Simulation summary

When monoclinic Bi3Sn3La8 (C2) is calculated with r2SCAN+rVV10, the mean Bader basin volume (La) is 26.4 Å³, the mean Bader basin volume (Sn) is 43.1 Å³ and the mean Bader basin volume (Bi) is 44.1 Å³. We ran r2SCAN meta-GGA on tetragonal TiCu2AgS4 (I-42m) and found that its mean Bader basin volume (Ag) is 20.6 Å³, its mean Bader basin volume (Cu) is 13.4 Å³, its mean Bader basin volume (Ti) is 10.6 Å³ and its mean Bader basin volume (S) is 25.0 Å³. We ran r2SCAN+rVV10 on monoclinic C7H8N2O (C2/c) and found that its mean Bader basin volume (C) is 9.5 Å³, its mean Bader basin volume (H) is 5.8 Å³, its mean Bader basin volume (O) is 17.7 Å³ and its mean Bader basin volume (N) is 14.2 Å³. We ran r2SCAN meta-GGA on Na4Y3NpS8 (R-3m) and found that its mean Bader basin volume (Na) is 9.4 Å³, its mean Bader basin volume (Y) is 14.5 Å³, its mean Bader basin volume (Np) is 20.6 Å³ and its mean Bader basin volume (S) is 33.3 Å³. When DyCoC2 (Amm2) is calculated with r2SCAN meta-GGA, the mean Bader basin volume (Dy) is 14.2 Å³, the mean Bader basin volume (Co) is 12.2 Å³ and the mean Bader basin volume (C) is 10.5 Å³. When SrAl4O7 (C2/c) is calculated with r2SCAN meta-GGA, the mean Bader basin volume (Sr) is 17.7 Å³, the mean Bader basin volume (Al) is 3.5 Å³ and the mean Bader basin volume (O) is 17.9 Å³. We ran r2SCAN+rVV10 on K3Ac3US8 (R-3m) and found that its mean Bader basin volume (K) is 22.0 Å³, its mean Bader basin volume (Ac) is 25.5 Å³, its mean Bader basin volume (U) is 20.0 Å³ and its mean Bader basin volume (S) is 37.1 Å³. We ran r2SCAN meta-GGA on cubic SnPd2Li (Fm-3m) and found that its mean Bader basin volume (Li) is 3.3 Å³, its mean Bader basin volume (Pd) is 20.5 Å³ and its mean Bader basin volume (Sn) is 18.0 Å³. When monoclinic FeCuLi2O4 (P2/m) is calculated with r2SCAN+U, the mean Bader basin volume (Li) is 2.9 Å³, the mean Bader basin volume (Cu) is 7.7 Å³, the mean Bader basin volume (Fe) is 7.3 Å³ and the mean Bader basin volume (O) is 12.5 Å³. We ran r2SCAN+rVV10 on monoclinic ThRb2CsI8 (P2/m) and found that its mean Bader basin volume (Cs) is 43.0 Å³, its mean Bader basin volume (Rb) is 29.0 Å³, its mean Bader basin volume (Th) is 22.8 Å³ and its mean Bader basin volume (I) is 51.9 Å³. When orthorhombic Pt3NiGe2 (Ibam) is calculated with r2SCAN meta-GGA, the mean Bader basin volume (Ni) is 10.8 Å³, the mean Bader basin volume (Pt) is 18.1 Å³ and the mean Bader basin volume (Ge) is 11.8 Å³. When tetragonal IrCo2Zr5 (I4/mcm) is calculated with r2SCAN meta-GGA, the mean Bader basin volume (Zr) is 15.7 Å³, the mean Bader basin volume (Co) is 19.2 Å³ and the mean Bader basin volume (Ir) is 30.6 Å³. When LiTl3Np2Te6 (C2/m) is calculated with r2SCAN+rVV10, the mean Bader basin volume (Li) is 4.5 Å³, the mean Bader basin volume (Tl) is 31.9 Å³, the mean Bader basin volume (Np) is 22.4 Å³ and the mean Bader basin volume (Te) is 43.4 Å³. We ran r2SCAN+rVV10 on Cs2KGaP2 (Ibam) and found that its mean Bader basin volume (Cs) is 40.1 Å³, its mean Bader basin volume (K) is 20.2 Å³, its mean Bader basin volume (Ga) is 15.2 Å³ and its mean Bader basin volume (P) is 36.9 Å³. When tetragonal UCs4O5 (I4/m) is calculated with r2SCAN meta-GGA, the mean Bader basin volume (Cs) is 34.5 Å³, the mean Bader basin volume (U) is 15.6 Å³ and the mean Bader basin volume (O) is 16.7 Å³. When Nb3Mn8In (Cm) is calculated with r2SCAN meta-GGA, the mean Bader basin volume (Nb) is 16.6 Å³, the mean Bader basin volume (Mn) is 13.9 Å³ and the mean Bader basin volume (In) is 18.9 Å³.